Simulation summary

Crystal	Symmetry	Case	Theory	Result
Ag2Al3	P-3m1	-	TM	density of states within about 0.4 eV of the Fermi level 0.315 states/eV per atom
Y2ScAu2	P4/mbm	neutral oxygen interstitial, 30-atom cell	r²SCAN	density of states within about 0.4 eV of the Fermi level 0.992 states/eV per atom
B5N3P2	R3m	-	PBEsol	density of states within about 0.4 eV of the Fermi level 0.046 states/eV per atom
Nb5Se4	I4/m	gold at the niobium position (12-fold site), 1 in 15	LDA	density of states within about 0.4 eV of the Fermi level 0.560 states/eV per atom
Zr2MoCu	Fm-3m	-	PBEsol	density of states within about 0.4 eV of the Fermi level 0.719 states/eV per atom
Ti2TaMn	P4/mmm	zirconium at the titanium position, 1 in 16	PBEsol	density of states within about 0.4 eV of the Fermi level 1.093 states/eV per atom
Sc6IrTe2	P31m	cobalt at the iridium position, 1 in 6	r²SCAN	density of states within about 0.4 eV of the Fermi level 0.967 states/eV per atom
Sc8Hf2Zr	P-1	-	HISS	density of states within about 0.4 eV of the Fermi level 1.023 states/eV per atom
Ba2P	Cmce	-	rev-vdW-DF2	density of states within about 0.4 eV of the Fermi level 0.573 states/eV per atom
MgAg8Sn2	P-1	neutral vacancy on the silver sublattice (site 1 of 4), 33-atom cell	LDA	density of states within about 0.4 eV of the Fermi level 0.290 states/eV per atom
Fe6BGe2	P-62m	Sb substituting for Ge, 1 in 6	PBEsol	density of states within about 0.4 eV of the Fermi level 0.706 states/eV per atom; spin polarisation near the Fermi level -52.89 %; net spin moment of the cell 37.4 μB; largest spin moment on one atom 2.290 μB
Ir3Pt2Pd	P-1	-	vdW-DF2	density of states within about 0.4 eV of the Fermi level 1.280 states/eV per atom